Calculated properties

m-hafnium dioxide, substitutional Re on the Hf site, net spin 1 μB at charge +2 and 2 μB at charge +1 | HISS (remark: the host also self-traps holes; such barriers missed their lab check, and real ones can be far lower) | Marcus barrier for valence-band hole capture by the +1 charge state: 0.25 eV
Si (elemental silicon), substitutional S atom, net spin 1 μB at charge +1 and 0 μB at charge 0 | DFT-r2SCAN (remark: such barriers missed their lab check, and real ones can be far lower) | Marcus activation energy for electron capture by the defect in charge state +1: 0.48 eV
GaN (gallium mononitride), antisite Ga on the N sublattice, net spin 1 μB at charge +3 and 2 μB at charge +2, in a metastable form at charge +2 | HISS (remark: one charge is never the lowest (negative U); one vibration describes it poorly; such barriers missed their lab check, and real ones can be far lower) | Marcus activation energy for electron capture by the defect in charge state +3: 0.38 eV